First-principles data

Calculations on the (100) surface of calcium magnesium germanide CaMgGe (space group #62) (11.1 Å thick layer) with r2SCAN+rVV10 yield an electron affinity of 1.81 eV.